Computed values

Zr6PbBi (P-4m2)
functional: r²SCAN
magnetization M: 0.13 μB/atom

CaZn(CO3)2 (R-3)
functional: HSE
theoretical minimum direct band gap: 7.12 eV

monoclinic AsFe2S3 (P21, #4)
functional: r²SCAN
ΔEf: -0.34 eV atom⁻¹

S2O3Br3 (C2)
functional: r2SCAN+D4
ΔEf: -0.48 eV atom⁻¹

Sr2NBr (R-3m)
functional: HSE
magnetization M: 0.00 μB/atom

K2IrF6 (P-3m1)
functional: r²SCAN
current spin polarization P (maximized over direction): 0.0 %
maximum altermagnetic spin splitting: 0.00 eV
average AM spin splitting: 0.000 eV

monoclinic AgAuC4N4 (P2/c, #13)
functional: r²SCAN
magnetization M: 0.00 μB/atom

tetragonal Cl6CuNaRb2 (I4/mmm, #139), spin-restricted
functional: r2SCAN+rVV10
density: 3.04 g/cc
atomization energy per atom: 3.07 eV atom⁻¹